Computed values

At the GGA-PBEsol level, rhombohedral Ag2Cu2Zn intermetallic [R-3m] (remark: without LO-TO splitting) shows a top optical phonon of 229 cm⁻¹. At the r²SCAN level, monoclinic Cu8Sn3 intermetallic [C2/m] (remark: without LO-TO splitting) shows a top optical phonon of 200 cm⁻¹. According to GGA-PBEsol, CrTiSiC3 [P3m1] (remark: without LO-TO splitting) has a top optical phonon of 763 cm⁻¹. According to GGA-PBEsol, tetragonal CaTeSe2 [P4mm] (remark: without LO-TO splitting) has a top optical phonon of 147 cm⁻¹. According to MACE-MPA-0 (machine-learned potential), orthorhombic Pd4NiCuSn2 intermetallic [Pmmm] (+4.5% shear strain between [010] and [001]) (remark: without LO-TO splitting) has a top optical phonon of 197 cm⁻¹. At the HSE06 level, triclinic Au2Mo2O7 (gold molybdenum oxide) [P-1] (remark: without LO-TO splitting) shows a top optical phonon of 1075 cm⁻¹. At the PET-OMat-S (machine-learned potential) level, orthorhombic Sr3As2 (strontium arsenide) [Immm] (remark: without LO-TO splitting) shows a top optical phonon of 152 cm⁻¹. At the PET-OMat-S (machine-learned potential) level, orthorhombic Ge4SSe3 [Cmmm] (remark: without LO-TO splitting) shows a top optical phonon of 181 cm⁻¹. According to GGA-PBEsol, tetragonal Cs2CAs2 [I4/mmm] (remark: without LO-TO splitting) has a top optical phonon of 1087 cm⁻¹. According to r²SCAN, monoclinic Y4SeTe5 [C2/m] (remark: without LO-TO splitting) has a top optical phonon of 206 cm⁻¹. According to r²SCAN, La3Ga [P4/mmm] (remark: without LO-TO splitting) has a top optical phonon of 122 cm⁻¹. According to r²SCAN, Y3Tl [Pm-3m] (+1.5% biaxial strain in the (111) plane) (remark: without LO-TO splitting) has a top optical phonon of 168 cm⁻¹. According to GGA-PBEsol, rhombohedral Mn3Pt2Fe3 intermetallic [R-3m] (remark: not the ground state; without LO-TO splitting) has a top optical phonon of 253 cm⁻¹. At the LDA level, cubic KAc2OsSe6 (potassium actinium osmium selenide) [Fm-3m] (remark: doubtful; without LO-TO splitting) shows a top optical phonon of 332 cm⁻¹. At the HSE06 level, trigonal Zr3TiC2Pb2 [P3m1] (remark: without LO-TO splitting) shows a top optical phonon of 590 cm⁻¹. At the HSE06 level, tetragonal Y2CoCu intermetallic [P4/mmm] (remark: not the ground state; doubtful; without LO-TO splitting) shows a top optical phonon of 166 cm⁻¹. According to rVV10, triclinic C18H10F2N2O4 [P-1] (remark: without LO-TO splitting) has a top optical phonon of 3162 cm⁻¹. At the GGA-PBEsol level, CaB2Se4 [I4/m] (remark: without LO-TO splitting) shows a top optical phonon of 702 cm⁻¹. At the GGA-PBEsol level, MnAuCoGe [F-43m] (remark: without LO-TO splitting) shows a top optical phonon of 205 cm⁻¹. At the LDA level, VFe2Al [Fm-3m] (remark: without LO-TO splitting) shows a top optical phonon of 395 cm⁻¹. At the SevenNet-0 (machine-learned potential) level, orthorhombic MgLa3S (magnesium lanthanum sulfide) [Pmmm] (remark: doubtful: it relaxed to a cell whose proportions differ from the given one's by over 8%; without LO-TO splitting) shows a top optical phonon of 244 cm⁻¹. At the GGA-PBEsol level, monoclinic Os3Pd4 intermetallic [C2/m] (remark: without LO-TO splitting) shows a top optical phonon of 237 cm⁻¹. At the PET-OMat-S (machine-learned potential) level, tetragonal VCuGa2 intermetallic [P4/mmm] (remark: without LO-TO splitting) shows a top optical phonon of 272 cm⁻¹. At the LDA level, cubic Rb2LiNF6 [Fm-3m] (remark: without LO-TO splitting) shows a top optical phonon of 502 cm⁻¹. At the SevenNet-0 (machine-learned potential) level, BaSrAg2PSb [Imm2] (remark: without LO-TO splitting) shows a top optical phonon of 188 cm⁻¹. At the PET-OMat-S (machine-learned potential) level, trigonal BaEuIrZn6 intermetallic [P3m1] (remark: doubtful: it relaxed to a cell whose proportions differ from the given one's by over 8%; without LO-TO splitting) shows a top optical phonon of 182 cm⁻¹. At the PET-MAD-S 1.6+D3(BJ) (machine-learned potential) level, W2SnS5Te [Cm] (remark: doubtful: it relaxed to a cell whose proportions differ from the given one's by over 8%; without LO-TO splitting) shows a top optical phonon of 420 cm⁻¹. At the SevenNet-l3i5 (machine-learned potential) level, Ba7Bi3N2 [I4/mmm] (remark: without LO-TO splitting) shows a top optical phonon of 153 cm⁻¹. According to PET-OMat-S (machine-learned potential), tetragonal Mo4Ag intermetallic [I4/m] (remark: without LO-TO splitting) has a top optical phonon of 219 cm⁻¹. At the PET-MAD-S 1.6 (machine-learned potential) level, monoclinic Pb5SnS5Se [Pm] (remark: without LO-TO splitting) shows a top optical phonon of 230 cm⁻¹. At the PET-OMat-S (machine-learned potential) level, orthorhombic HfVNi4 intermetallic [Pmmn] (remark: without LO-TO splitting) shows a top optical phonon of 281 cm⁻¹. At the SevenNet-0 (machine-learned potential) level, tetragonal Hf2ZrSiSe8 [P-42m] (remark: without LO-TO splitting) shows a top optical phonon of 369 cm⁻¹.